Calculated properties

AgGa3AsPSe2 (Pm), 2 + 2 superlattice; HSE; mean distance from As to its 4 nearest neighbours 2.441 Å; mean distance from P to its 4 nearest neighbours 2.381 Å